First-principles data

| formula | system | method | remark | IAO partial charge on S in the ground state [e] |
|---|---|---|---|---|
| amorphous Al2O3 on amorphous In3GaZn2O8 | added S atom (bonded to 3 O at 1.48 to 1.61 Å; 1.1 Å into the amorphous In3GaZn2O8 from the interface) at an O vacancy with added S (charge +6; 1.1 Å into the amorphous In3GaZn2O8 from the interface) in a stack | hybrid DFT (HSE06) | one small model of the interface; includes a wider rearrangement of the stack; an unsure alignment; atoms move off their sites; the passivant doesn't stay bonded at the defect | 1.72 |